* CsCl-type MgTb(110) surface, 8.0 Å film: MACE-MPA-0 (machine-learned potential) surface formation energy 0.8 J/m2
* RbMnVBr6 (rubidium manganese vanadium bromide) in P312, No. 149: r2SCAN meta-GGA (remark: doubtful: the run may have ended in a false, metastable or unconverged electronic or spin state) density of states within about 0.4 eV of the Fermi energy 0.447 states/eV per atom
* Ca-Pt-Al compound CaPtAl in P4/nmm, No. 129, Na_Ca, 1 in 8: DFT (PBEsol) ΔE_sub 1.1 eV
* U3Si in I4/mcm, (101) surface, 4.8 Å film: r2SCAN meta-GGA density of states within about 0.2 eV of the Fermi energy 2.243 states/eV per atom
* rocksalt CeSb(001) surface, 6.3 Å film: DFT (PBEsol) vacuum work function 3.7 eV
* YCuIn in P-62m: HSE06 hybrid DFT calculated band-gap energy 0.0 eV
* Ti-Ni-Al compound Ti2Ni2Al in P4/mbm, No. 127, (100) surface, 6.7 Å film: HSE12s calculated band-gap energy 0.0 eV
* delta′-SrSiO3, Ga_Si (site 1 of 2), 1 in 8: optB88-vdW total spin moment per cell 1 Bohr magnetons, largest on-site spin moment 0.488 Bohr magnetons
* 4H-NbSe2 in P-6m2, No. 187, Na_Nb (site 1 of 3), 1 in 16: optPBE-vdW (remark: doubtful: the cells may differ in a second way, such as a distortion that only some of them made, so their differences needn't come from the stated change) density of states within about 0.4 eV of the Fermi energy 0.693 states/eV per atom
* HfTaGe in P4/nmm: HISS+SOC density of states within about 0.2 eV of the Fermi energy 0.283 states/eV per atom
* ZrNi3Ge2 in P63/mmc, neutral Ni vacancy (7-fold site), 36-atom cell, from the pure elements: r2SCAN meta-GGA E_f 0.8 eV
* WSi3O8 in Immm, No. 71: r2SCAN meta-GGA (remark: doubtful: the gap is so narrow that the bands may be inverted) average electron effective mass 2.16 m_0
* VCo2Si3 (vanadium cobalt silicide) in R3m, No. 160, Ir_Co (next to 5 Si and 3 V), 1 in 8: DFT (PBEsol) density of states within about 0.4 eV of the Fermi energy 0.517 states/eV per atom
* Ca2Ga2O5 (calcium gallium oxide) in Ima2, No. 46, Hf_Ga (4-fold site), 1 in 8: DFT-LDA calculated width of the largest electronic gap close to E_F 2.078 eV, calculated E_LUMO − E_HOMO 0.000 eV
* In5GaP4As2 in P-4m2, No. 115, S_P (next to 4 In), 1 in 8: AK13 calculated width of the largest electronic gap close to E_F 1.047 eV, calculated E_LUMO − E_HOMO 0.000 eV
* 2H-Ag: SCAN density of states within about 0.4 eV of the Fermi energy 0.283 states/eV per atom
* Y-Ni-Ga-Al compound YNi4Ga2Al in R-3m, No. 166, (11-20) surface, 10.0 Å film: HISS (remark: doubtful: it includes the strain energy of another functional's geometry) surface formation energy 1.7 J/m2
* In2Al2PAs3 in P-4m2, No. 115, Te_P, 1 in 4: r2SCAN meta-GGA unit-cell parameter a 4.167 angstrom, unit-cell edge length c 11.78 angstrom, avg. dopant–NN distance (4 neighbors) 2.859 angstrom, volume change per atom 2.773 %
* Ti-Nb-Co compound TiNbCo4 in C2/m, No. 12, V_Nb⁰, 36-atom cell: r2SCAN meta-GGA density of states within about 0.4 eV of the Fermi energy 1.311 states/eV per atom
* WSTe in Pmma, No. 51, two-dimensional (2D) nanosheet, 1 layer: DFT-LDA calculated band-gap energy 1.3 eV
* BiSb3Se4Te2 in Cm, No. 8, two-dimensional (2D) nanosheet, 2 layers: rVV10 cleavage energy 0.4 J/m2
* MgAl2Se2Te2 in C2, No. 5: HSE06 hybrid DFT G_Hill 18.54 GPa, VRH-averaged elastic modulus E 47.20 GPa, Poisson's ratio ν_H in the Hill approximation 0.273, polycrystalline longitudinal elastic wave velocity v_l 3.849 km s⁻¹, polycrystalline transverse sound velocity 2.150 km s⁻¹, Debye temperature Θ_D from the average sound velocity 231.8 K
* Ca3CrN3 (calcium chromium nitride) in Cmcm, No. 63, (001) surface, 12.5 Å film: DFT (PBEsol) surface formation energy 0.9 J/m2
* Sr2SeH2 in C2/m, No. 12: DFT (PBEsol) (remark: doubtful: it relaxed to a cell whose proportions differ from the given one's by over 8%) average electron effective mass 0.40 m_0
* Zr6ZnSb2 (zirconium zinc antimonide) in P-62m, No. 189: DFT (PBEsol) density of states within about 0.2 eV of the Fermi energy 0.641 states/eV per atom, G_Hill 64.92 GPa, VRH-averaged elastic modulus E 165.0 GPa, elastic constant C11 211.5 GPa, elastic constant C12 84.46 GPa, elastic constant C13 82.71 GPa
* LaRuNiGa2 in P4/nmm, neutral Ru-on-Ga antisite (5-fold site), 30-atom cell: DFT (PBEsol) density of states within about 0.4 eV of the Fermi energy 0.754 states/eV per atom
* Ta7Ni6 in R-3m, W substituting for Ta (15-fold site), 1 in 28: r2SCAN+SOC (remark: doubtful: it includes the strain energy of another functional's geometry) ΔE_sub 0.6 eV
* V-Ni compound V2Ni3 in Cmcm, No. 63: DFT (PBEsol) polycrystalline longitudinal elastic wave velocity v_l 6.284 km s⁻¹, polycrystalline transverse sound velocity 3.099 km s⁻¹, Debye temperature Θ_D from the average sound velocity 461.5 K
* YScCS in P63mc, (11-20) surface, 5.3 Å film: r2SCAN meta-GGA E_vac − E_VBM 3.6 eV
* Co2Si (cobalt silicide) in Pnma, No. 62, (110) surface, 8.8 Å film: DFT (PBEsol) density of states within about 0.2 eV of the Fermi energy 1.041 states/eV per atom, spin polarisation near the Fermi level -33.90 %, largest on-site spin moment 1.049 Bohr magnetons
* Rh-Al compound Rh4Al in I4/m, No. 87, (110) surface, 16.9 Å film: r2SCAN meta-GGA vacuum work function 4.7 eV
* La2Sn2O7 (lanthanum tin oxide) in Fd-3m, No. 227, Fe_Sn, 1 in 8: DD-RSH-CAM calculated E_LUMO − E_HOMO 2.077 eV, total spin moment per cell 4 Bohr magnetons, largest on-site spin moment 4.133 Bohr magnetons